Simulation summary

rev-vdW-DF2//r²SCAN+rVV10 predicts that C2H2 adsorbed on α-quartz SiO2(0001) with 9.7 geminal silanols per nm² (coverage 0.70 per nm², intact) (remark: the same calculation in r2SCAN+rVV10 missed its lab check) has a binding energy to the surface (negative if bound) of -0.20 eV.